| Crystal | Symmetry | System | Theory | Result |
|---|---|---|---|---|
| MnCo | R-3m, no. 166 | - | r2SCAN | formation energy from the elements 0.03 eV/atom |
| C2S | Imma, no. 74 | - | Boltzmann equation in r2SCAN | relative coherence contribution to the lattice thermal conductivity at room temperature (BTE, r2SCAN) 10.77 %; lattice thermal conductivity anisotropy ratio κ_max/κ_min at room temperature (BTE, r2SCAN) 1.51; smallest principal value of the lattice thermal conductivity tensor at room temperature from the Boltzmann transport equation with r²SCAN 5.19 W/(m·K); mean ratio of phonon line width to phonon frequency at room temperature (DFT-BTE, r2SCAN) 1.70 %; directionally averaged lattice contribution to the thermal conductivity at room temperature (DFT, r2SCAN) 6.3 W/(m·K) |
| δ-GaSe | P63mc | (11-20) surface | r2SCAN+rVV10 | surface energy 0.84 J/m2 |
| TiVTc2 | Fm-3m, no. 225 | (210) facet | r2SCAN | surface energy 3.17 J/m2 |
| SrZr(BO3)2 | R-3, no. 148 | - | r2SCAN | atomic volume 12.2 A^3/atom |
| BaCaPd | P2_1/c, no. 14 | - | r2SCAN, from the optical spectrum | intraband plasma energy ħω_p 2.04 eV |
| ordered Bi2Te1.5S1.5 | R3m, no. 160 | - | r2SCAN | optical dielectric constant 16.69 |
| Y3Rh2Au3 | P4/mmm, no. 123 | - | r2SCAN | formation energy from the elements -0.74 eV/atom |
| Pt2In2O7 | Fd-3m, no. 227 | - | Boltzmann equation in r2SCAN | relative coherence contribution to the lattice thermal conductivity at room temperature (BTE, r2SCAN) 2.63 %; lattice thermal conductivity anisotropy ratio κ_max/κ_min at room temperature (BTE, r2SCAN) 1.00; smallest principal value of the lattice thermal conductivity tensor at room temperature from the Boltzmann transport equation with r²SCAN 15.87 W/(m·K); mean relative phonon linewidth at room temperature (r2SCAN) 1.2 %; directionally averaged lattice contribution to the thermal conductivity at room temperature (DFT, r2SCAN) 15.87 W/(m·K) |
| B2 ScCu | Pm-3m | - | r2SCAN | formation energy from the elements -0.27 eV/atom |
| hollandite-type KMn6O12 | I4/m, no. 87 | - | r2SCAN | shear elastic modulus 49 GPa; Young modulus 131 GPa |
| Mg2Sn3O8 | P4_332, no. 212 | - | r2SCAN | bulk elastic modulus 110 GPa |